Computed values

## monoclinic NiPt2Au9 (C2/m), -1.5% biaxial strain parallel to (001)
PET-OMat-S (machine-learned potential) results
strain energy per atom: 3.957 meV/atom
mean biaxial stress (tension positive): -2.661 GPa

## tetragonal Ru4NiPd3Si4 (I-42m)
DFT (PBEsol) results
mean density of states in a window of roughly ±0.4 eV centred on EF: 0.947 states/eV per atom
electron spin polarization in an energy window around EF: -4.09 %
largest local spin magnetic moment μ_spin: 0.292 μ_B

## tetragonal VPd2Ni (P4/mmm), in the unit cell of VPd2Au
DFT (PBEsol) results
remark: without LO-TO splitting
highest optical phonon frequency at Γ: 215 cm-1

## SrMg2PAs (I4mm)
DFT (PBEsol) results
C33: 79.62 GPa
C44: 0.68 GPa
Poisson's ratio (Voigt–Reuss–Hill average): 0.380
directional harmonic mean hole mass ⟨1/mh*⟩⁻¹: 0.421 m0

## orthorhombic AgHSe (Aem2), +1% biaxial strain parallel to (100)
rVV10 results
remark: without LO-TO splitting
highest optical phonon frequency at Γ: 2217 cm-1

## cubic HfOsIrAl (F-43m)
B3LYP results
theoretical minimum direct band gap: 1.250 eV

## monoclinic iridium pernitride (P21/c)
rev-vdW-DF2 results
theoretical minimum direct band gap: 1.048 eV

## tetragonal HfZrMoRh (P4mm), P = 9 GPa
r2SCAN+SOC results
theoretical band gap Eg: 0.00 eV